Calculated properties

According to PBE0-D3(BJ)//ωB97X-D3(BJ), the gas-phase dissociative ionization e⁻ + BCl2(PH3) → BCl(PH3) + Cl⁺ + 2 e⁻ (remark: not checked against measurements; a ground state's spin is unsure; a ligand is only loosely held, with no true bond) has a thermochemical threshold E_th(0 K) of 17.67 eV.
At the B2GP-PLYP-D3(BJ)//ωB97X-D3(BJ) level, dissociative electron attachment to gas-phase As(OH) giving As⁻ + OH (remark: not checked against measurements) shows a thermochemical threshold E_th(0 K) of 2.48 eV.
According to B2GP-PLYP-D3(BJ)//ωB97X-D3(BJ), the gas-phase dissociative ionization e⁻ + HfCpF3 → HfF3⁺ + Cp + 2 e⁻ (remark: not checked against measurements) has a thermochemical threshold E_th(0 K) of 12.54 eV.
According to CCSD(T)//ωB97X-D3(BJ), the electron-impact fragmentation of WClBr gas into the cation WBr⁺ and the atomic anion Cl⁻ (remark: not checked against measurements; a ground state's spin is unsure) has a thermochemical threshold E_th(0 K) of 8.74 eV.